Computed values

[r²SCAN and r²SCAN+rVV10] W3MoSe4S4 (P-6m2): ordinary refractive index = 3.790, refractive index for light polarized along the c axis = 2.446
[r²SCAN and r²SCAN+rVV10] HgBeTe2 (Pmc21): index of refraction for a-polarized light = 2.975, refractive index nb (E ∥ b) = 3.088, refractive index for light polarized along the c axis = 3.067
[r2SCAN] MgCdTe2 (R3m, No. 160): ordinary refractive index = 2.473, refractive index for light polarized along the c axis = 2.451
[r2SCAN] BeP2O6 (C2221, No. 20): index of refraction for a-polarized light = 1.527, refractive index nb (E ∥ b) = 1.514, refractive index for light polarized along the c axis = 1.509